Calculated properties

1. T′-phase CuLa2O4: rMS-RPBEl electronic DOS in a window of about ±0.4 eV centered on the Fermi energy 0.141 states/eV per atom
2. Ge2MoSi4W2 (I4mm), neutral V_{Mo} defect, 36 atoms/cell: HSE06 electronic DOS in a window of about ±0.4 eV centered on the Fermi energy 0.123 states/eV per atom
3. B4Ca2Ir5 (Fmmm), neutral V_{Ir} defect (site 1 of 3), 44 atoms/cell: r²SCAN electronic DOS in a window of about ±0.4 eV centered on the Fermi energy 0.203 states/eV per atom
4. AgGa6Sn (P4/mmm), Au_{Ag} defect, sublattice concentration 1/4: OFR2 electronic DOS in a window of about ±0.4 eV centered on the Fermi energy 0.368 states/eV per atom
5. Sn3GeSi10 (Cm), Ga substituting for Si (site 9 of 10), 1 in 50: r²SCAN electronic DOS in a window of about ±0.4 eV centered on the Fermi energy 0.056 states/eV per atom
6. W2C (Pbcn), P substituting for C, 25% P: HSE06 electronic DOS in a window of about ±0.4 eV centered on the Fermi energy 0.386 states/eV per atom
7. InNi5P (P4/mmm), Co_{Ni} defect (12-fold site), sublattice concentration 1/20: SOGGA electronic DOS in a window of about ±0.4 eV centered on the Fermi energy 0.592 states/eV per atom
8. BaBi4Cl2O6 (I4/mmm), Br_{Cl} defect, sublattice concentration 1/4: r2SCAN+D3(BJ) electronic DOS in a window of about ±0.4 eV centered on the Fermi energy 0.123 states/eV per atom
9. C5MoSi3Ti (P3m1): HSE12s electronic DOS in a window of about ±0.4 eV centered on the Fermi energy 0.237 states/eV per atom
10. C2N3V2W3 (P3m1), S_{N} defect (next to 6 W), sublattice concentration 1/12: HSE12s electronic DOS in a window of about ±0.4 eV centered on the Fermi energy 0.212 states/eV per atom
11. Cu2Mg3Rh (P-3m1): SOGGA electronic DOS in a window of about ±0.4 eV centered on the Fermi energy 0.413 states/eV per atom
12. Nb6NiCu (I4/mmm), neutral Nb vacancy (next to 2 Cu, 10 Nb and 2 Ni), 32-atom cell: HSE06 electronic DOS in a window of about ±0.4 eV centered on the Fermi energy 0.726 states/eV per atom